DFT results

We ran PBEsol on a 2D form of InSbSe₂Te and found that its E_vac − E_F is 5.55 eV.
When a 2D form of SeSnTe is calculated with PBEsol (remark: doubtful), the E_vac − E_F is 5.28 eV.